First-principles data

orthorhombic MgAg5Au6 (space group Cmmm) by DFT-r2SCAN => nearest neighbours (Mg–Au) 2.86 Å, nearest neighbours (Ag–Au) 2.88 Å, nearest neighbours (Ag–Ag) 2.89 Å
orthorhombic PuRuSi (space group Pnma) by DFT-r2SCAN => nearest neighbours (Ru–Si) 2.44 Å, nearest neighbours (Pu–Ru) 2.90 Å
rhombohedral In3V2F9 (space group R-3c) by r2SCAN+U => nearest neighbours (V–F) 1.89 Å, nearest neighbours (In–F) 2.54 Å
rhombohedral KHI (space group R3m) by r2SCAN+rVV10 => nearest neighbours (H–H) 0.75 Å, nearest neighbours (K–H) 2.83 Å, nearest neighbours (H–I) 3.35 Å, nearest neighbours (K–I) 3.50 Å